DFT results

With DFT-HSE06, we obtain for AgNTe2 (Cmmm) a theoretical SOC-corrected band gap of 0.00 eV. Calculations on orthorhombic Ba6MgAu2 (#71) with DFT-r2SCAN yield a theoretical SOC-corrected band gap of 0.00 eV. Calculations on tetragonal YbBe2Si2 (#129) with DFT-r2SCAN yield a theoretical SOC-corrected band gap of 0.00 eV. With DFT-r2SCAN, we obtain for Sc4NiIr3 (I4/mmm) a theoretical SOC-corrected band gap of 0.00 eV. With DFT-HSE06, we obtain for CaHf15O31 (P1) a theoretical SOC-corrected band gap of 4.90 eV. With DFT-HSE06, we obtain for tetragonal ScMg2CSb (#123) a theoretical SOC-corrected band gap of 0.00 eV. Calculations on hexagonal Hf4AlGeN2 (#187) with DFT-r2SCAN yield a theoretical SOC-corrected band gap of 0.00 eV. With r2SCAN+rVV10, we obtain for monoclinic Rb5US6 (#12) a theoretical SOC-corrected band gap of 0.00 eV. With DFT-r2SCAN, we obtain for tetragonal Ba2Au4Ga3Si (#115) a theoretical SOC-corrected band gap of 0.00 eV. Calculations on CaAgBi (P-62m) with DFT-HSE06 yield a theoretical SOC-corrected band gap of 0.05 eV. Calculations on monoclinic TlCe4S8 (#12) with r2SCAN+rVV10 yield a theoretical SOC-corrected band gap of 0.00 eV. Calculations on rhombohedral AlTeS2 (#166) with DFT-r2SCAN yield a theoretical SOC-corrected band gap of 0.00 eV. With DFT-r2SCAN, we obtain for tetragonal Ba2Pt4AuGa3 (#115) a theoretical SOC-corrected band gap of 0.00 eV. Calculations on Y3Pt12Sn (P4/mmm) with DFT-r2SCAN yield a theoretical SOC-corrected band gap of 0.00 eV. Calculations on monoclinic Ti3Pt7 (#12) with DFT-r2SCAN yield a theoretical SOC-corrected band gap of 0.00 eV. Calculations on CoRh3Pt12 (P4/mmm) with DFT-r2SCAN yield a theoretical SOC-corrected band gap of 0.00 eV. With DFT-r2SCAN, we obtain for cubic IrCu7 (#225) a theoretical SOC-corrected band gap of 0.00 eV. Calculations on rhombohedral Na4MgU3N8 (#166) with DFT-HSE06 yield a theoretical SOC-corrected band gap of 2.21 eV. With DFT-r2SCAN, we obtain for rhombohedral Tl3Rh3NpS8 (#166) a theoretical SOC-corrected band gap of 0.00 eV. Calculations on hexagonal Y3Mg3Ag2Au (#189) with DFT-r2SCAN yield a theoretical SOC-corrected band gap of 0.00 eV. Calculations on orthorhombic La2Pt4Ga5 (#69) with DFT-r2SCAN yield a theoretical SOC-corrected band gap of 0.00 eV. With DFT-r2SCAN, we obtain for orthorhombic Y2Au5Ga3 (#36) a theoretical SOC-corrected band gap of 0.00 eV. With DFT-r2SCAN, we obtain for HfZr5Al3 (P63/mcm) a theoretical SOC-corrected band gap of 0.00 eV. With DFT-r2SCAN, we obtain for tetragonal NbW2Ir3 (#123) a theoretical SOC-corrected band gap of 0.00 eV. With DFT-r2SCAN, we obtain for tetragonal La2IrPt3Sb4 (#115) a theoretical SOC-corrected band gap of 0.00 eV. With r2SCAN+rVV10, we obtain for orthorhombic Sr2GaTeSe5 (#36) a theoretical SOC-corrected band gap of 0.00 eV. With DFT-r2SCAN, we obtain for rhombohedral Pa3UO8 (#166) a theoretical SOC-corrected band gap of 0.00 eV. Calculations on orthorhombic Pd5Pt6In (#71) with DFT-r2SCAN yield a theoretical SOC-corrected band gap of 0.00 eV. With DFT-HSE06, we obtain for tetragonal LaPtAsO (#129) a theoretical SOC-corrected band gap of 0.00 eV. Calculations on orthorhombic PbSn2Po3 (#71) with DFT-HSE06 yield a theoretical SOC-corrected band gap of 0.00 eV. Calculations on tetragonal BaPdPtAs2 (#139) with DFT-HSE06 yield a theoretical SOC-corrected band gap of 0.00 eV. Calculations on monoclinic In5Sn2Bi5 (#12) with r2SCAN+rVV10 yield a theoretical SOC-corrected band gap of 0.00 eV.